DFT results

formula & system & theory & remark & result \\
\hline
a free-standing (111) film of 4 cation layers cut from polar orthorhombic (Pca21) Hf0.5Zr0.5O2 & polar axis c, Hf and Zr in alternate planes, with 1 × (F⁻ added on the positive face and O replaced by F on the negative face) per 45 Å² cell & r²SCAN+rVV10 & not checked against measurements & mean bond length of F bound to 1 cation (at the polarization's positive face) 1.97 Å; mean Bader charge of F bound to 1 cation (at the polarization's positive face) -0.74 e; average bond length of 2-fold coordinated O at the positive polar surface 1.99 angstrom; ⟨q$_{Bader}$⟩ of O_2c at the positive polar surface -1.24 e; average bond length of 3-fold coordinated O at the positive polar surface 2.17 angstrom; ⟨q$_{Bader}$⟩ of O_3c at the positive polar surface -1.33 e \\
vacuum-separated ZrO$_{2}$ (011) slab containing 8 cation layers and constructed from the monoclinic structure (space group P21/c) & F substituted for O at 2 F per O, 1 O replaced per 38 Å² on each face & r²SCAN+rVV10 & not checked against measurements & average bond length of surface F bonded to 1 cation 1.91 angstrom; average Bader charge q(F) at surface sites with 1 nearest-neighbour cation -0.70 e; average bond length d$_{avg}$ of surface F coordinated to 2 metal atoms 2.16 angstrom; mean Bader charge of 2-coordinate fluorine at the surface -0.76 e; average bond length d$_{avg}$ of surface O coordinated to 3 metal atoms 2.11 angstrom; mean Bader charge of 3-coordinate oxygen at the surface -1.31 e \\